{"formula": "Cu2Al3", "sg": "P-3m1", "case": "N(i)-V(Al) pair, vacant Al 1a site", "xc": "LAK + defect scattering theory", "remark": "not checked against measurements; only metastable, as the same atoms are lower as a pair", "residual resistivity in the dilute limit (averaged over directions) [μΩ cm per at.%]": 36.2}